Calculations on the reaction Al(CH3CH(CH2)CH3)2(dmap)* → Al(CH3CH(CH2)CH3)2* + dmap* on Al-terminated Ni2Al3(10-11) (dmap: 1-dimethylamino-2-propoxide) with rev-vdW-DF2 yield a Al-O distance in the transition state (breaking bond) of 3.20 Å, a magnitude of the transition state's imaginary frequency (rigid slab) of 69 cm-1 and a zero-point correction to the forward barrier of -0.01 eV.